With HSE06, we obtain for the La-Lu-Ga compound LaLu2Ga2 in I4/mmm an elastic constant C33 of 137.1 GPa, an elastic constant C44 of 38.98 GPa, a Hill-averaged Poisson ratio of 0.242, a longitudinal wave speed cL in a polycrystal of 3.709 km s⁻¹, a transverse elastic wave velocity in the polycrystal of 2.165 km s⁻¹ and a θD from the mean sound velocity of 239.5 K.
With PBEsol, we obtain for La2RuSe in R-3m an elastic constant C33 of 105.1 GPa, an elastic constant C44 of 35.19 GPa, a Hill-averaged Poisson ratio of 0.335, a longitudinal wave speed cL in a polycrystal of 3.870 km s⁻¹, a transverse elastic wave velocity in the polycrystal of 1.927 km s⁻¹ and a θD from the mean sound velocity of 215.8 K.
Calculations on scheelite-type bismuth orthoarsenate with PBEsol yield an elastic constant C33 of 183.4 GPa, an elastic constant C44 of 45.27 GPa, a Hill-averaged Poisson ratio of 0.350, a longitudinal wave speed cL in a polycrystal of 5.155 km s⁻¹, a transverse elastic wave velocity in the polycrystal of 2.476 km s⁻¹ and a θD from the mean sound velocity of 355.6 K.
With PBEsol, we obtain for HfZr3CN3 in P3m1 an elastic constant C33 of 552.3 GPa, an elastic constant C44 of 127.9 GPa, a Hill-averaged Poisson ratio of 0.242, a longitudinal wave speed cL in a polycrystal of 7.292 km s⁻¹, a transverse elastic wave velocity in the polycrystal of 4.256 km s⁻¹ and a θD from the mean sound velocity of 614.9 K.
Calculations on the Ca-Y-Ti-Pt compound CaYTiPt2 in I-4m2 with PBEsol yield an elastic constant C33 of 134.8 GPa, an elastic constant C44 of 20.61 GPa, a Drude ħω_p (rms average over x, y and z) of 2.633 eV, a ħω_p,ab of 2.713 eV, a Drude ħω_p (c-axis component) of 2.467 eV and a ρ0λ averaged over transport directions of 18.88 10⁻¹⁶ Ω m².
Calculations on the La-Ag-Mg-In compound LaAgMgIn4 in P4/mmm with PBEsol yield an elastic constant C33 of 116.4 GPa, an elastic constant C44 of 31.92 GPa, a maximum zone-centre phonon frequency ω_max of the modelled cell of 201.1 cm^-1, a mixing energy relative to LaAgIn5 and LaAgMg5 in the P4/mmm structure of -42.27 meV per atom, a Hill-averaged Poisson ratio of 0.271 and a longitudinal wave speed cL in a polycrystal of 3.797 km s⁻¹.
Calculations on the Ba-Li-Cu compound Ba2LiCu in P4/mmm with PBEsol yield an elastic constant C33 of 18.28 GPa, an elastic constant C44 of 10.72 GPa, a Drude ħω_p (rms average over x, y and z) of 3.515 eV, a ħω_p,ab of 3.717 eV, a Drude ħω_p (c-axis component) of 3.073 eV and a ρ0λ averaged over transport directions of 16.98 10⁻¹⁶ Ω m².
With PBEsol, we obtain for MgTiPdIn in P4mm an elastic constant C33 of 100.7 GPa, an elastic constant C44 of 50.37 GPa, a Drude ħω_p (rms average over x, y and z) of 3.855 eV, a ħω_p,ab of 3.537 eV, a Drude ħω_p (c-axis component) of 4.423 eV and a ρ0λ averaged over transport directions of 13.76 10⁻¹⁶ Ω m².
Calculations on TiTa2SiC4 in P3m1 with PBEsol yield an elastic constant C33 of 345.9 GPa, an elastic constant C44 of 51.68 GPa, a Hill-averaged Poisson ratio of 0.332, a longitudinal wave speed cL in a polycrystal of 6.186 km s⁻¹, a transverse elastic wave velocity in the polycrystal of 3.105 km s⁻¹ and a θD from the mean sound velocity of 444.7 K.
Calculations on Cu3BS4 in I-42m with PBEsol yield an elastic constant C33 of 153.1 GPa, an elastic constant C44 of 46.61 GPa, a Hill-averaged Poisson ratio of 0.345, a longitudinal wave speed cL in a polycrystal of 5.976 km s⁻¹, a transverse elastic wave velocity in the polycrystal of 2.905 km s⁻¹ and a θD from the mean sound velocity of 391.4 K.
Calculations on CuAlSe2 in P42/m with r2SCAN yield an elastic constant C33 of 54.15 GPa, an elastic constant C44 of 3.49 GPa, a Hill-averaged Poisson ratio of 0.279, a longitudinal wave speed cL in a polycrystal of 2.403 km s⁻¹, a transverse elastic wave velocity in the polycrystal of 1.330 km s⁻¹ and a θD from the mean sound velocity of 148.3 K.
Calculations on SrAuZnSi2 in I-4m2 with HSE12s yield an elastic constant C33 of 165.7 GPa, an elastic constant C44 of 65.35 GPa, a Hill-averaged Poisson ratio of 0.223, a longitudinal wave speed cL in a polycrystal of 4.714 km s⁻¹, a transverse elastic wave velocity in the polycrystal of 2.815 km s⁻¹ and a θD from the mean sound velocity of 345.0 K.
Calculations on tungsten titanium nitride (W4TiN5) in P-6m2 with PBEsol yield an elastic constant C33 of 756.7 GPa, an elastic constant C44 of 152.5 GPa, a Hill-averaged Poisson ratio of 0.276, a longitudinal wave speed cL in a polycrystal of 6.726 km s⁻¹, a transverse elastic wave velocity in the polycrystal of 3.743 km s⁻¹ and a θD from the mean sound velocity of 577.4 K.
Calculations on Li2CuAsS4 in I-42m with LDA yield an elastic constant C33 of 64.48 GPa, an elastic constant C44 of 12.13 GPa, a Hill-averaged Poisson ratio of 0.351, a longitudinal wave speed cL in a polycrystal of 4.869 km s⁻¹, a transverse elastic wave velocity in the polycrystal of 2.332 km s⁻¹ and a θD from the mean sound velocity of 295.2 K.
With rVV10, we obtain for HfZr2Se3Te3 in P3m1 an elastic constant C33 of 43.73 GPa, an elastic constant C44 of 12.02 GPa and a Hill-averaged Poisson ratio of 0.240.
With PBEsol, we obtain for behierite (BTaO4) an elastic constant C33 of 649.2 GPa, an elastic constant C44 of 162.9 GPa, a Hill-averaged Poisson ratio of 0.262, a longitudinal wave speed cL in a polycrystal of 8.011 km s⁻¹, a transverse elastic wave velocity in the polycrystal of 4.550 km s⁻¹ and a θD from the mean sound velocity of 727.9 K.
Calculations on scheelite zirconium orthogermanate with PBEsol yield an elastic constant C33 of 323.8 GPa, an elastic constant C44 of 75.16 GPa, a Hill-averaged Poisson ratio of 0.319, a longitudinal wave speed cL in a polycrystal of 7.561 km s⁻¹, a transverse elastic wave velocity in the polycrystal of 3.899 km s⁻¹ and a θD from the mean sound velocity of 595.3 K.
With PBEsol, we obtain for hafnium niobium carbide (HfNb2C2) in R-3m an elastic constant C33 of 456.6 GPa, an elastic constant C44 of 115.6 GPa, a Drude ħω_p (rms average over x, y and z) of 3.445 eV, a ħω_p,ab of 3.589 eV, a Drude ħω_p (c-axis component) of 3.136 eV and a ρ0λ averaged over transport directions of 22.15 10⁻¹⁶ Ω m².
Calculations on the Zr-Pt-Ga compound ZrPtGa in P6_3/mmc with PBEsol yield an elastic constant C33 of 188.8 GPa, an elastic constant C44 of 51.24 GPa, a Hill-averaged Poisson ratio of 0.322, a longitudinal wave speed cL in a polycrystal of 4.647 km s⁻¹, a transverse elastic wave velocity in the polycrystal of 2.379 km s⁻¹ and a θD from the mean sound velocity of 310.4 K.
With HSE06, we obtain for tungsten aluminum germanide (W4AlGe) in I422 an elastic constant C33 of 415.2 GPa, an elastic constant C44 of 133.5 GPa, a Hill-averaged Poisson ratio of 0.313, a longitudinal wave speed cL in a polycrystal of 5.280 km s⁻¹, a transverse elastic wave velocity in the polycrystal of 2.756 km s⁻¹ and a θD from the mean sound velocity of 371.6 K.
Calculations on K2SeCl4 in I4/mmm with PBE0 yield an elastic constant C33 of 21.09 GPa, an elastic constant C44 of 4.41 GPa, a Hill-averaged Poisson ratio of 0.273, a longitudinal wave speed cL in a polycrystal of 2.947 km s⁻¹, a transverse elastic wave velocity in the polycrystal of 1.647 km s⁻¹ and a θD from the mean sound velocity of 173.3 K.
With PBEsol, we obtain for the Ta-Re compound TaRe3 in P4/nmm an elastic constant C33 of 471.7 GPa, an elastic constant C44 of 171.8 GPa, a Hill-averaged Poisson ratio of 0.313, a longitudinal wave speed cL in a polycrystal of 5.126 km s⁻¹, a transverse elastic wave velocity in the polycrystal of 2.672 km s⁻¹ and a θD from the mean sound velocity of 358.5 K.
Calculations on ruthenium aluminum germanide (Ru2Al2Ge) in P-3m1 with HSE06 yield an elastic constant C33 of 325.7 GPa, an elastic constant C44 of 71.40 GPa, a Hill-averaged Poisson ratio of 0.325, a longitudinal wave speed cL in a polycrystal of 6.217 km s⁻¹, a transverse elastic wave velocity in the polycrystal of 3.166 km s⁻¹ and a θD from the mean sound velocity of 426.2 K.
With PBEsol, we obtain for Ag4LiI5 in R-3m an elastic constant C33 of 54.26 GPa, an elastic constant C44 of 15.79 GPa, a Hill-averaged Poisson ratio of 0.344, a longitudinal wave speed cL in a polycrystal of 2.940 km s⁻¹, a transverse elastic wave velocity in the polycrystal of 1.436 km s⁻¹ and a θD from the mean sound velocity of 160.7 K.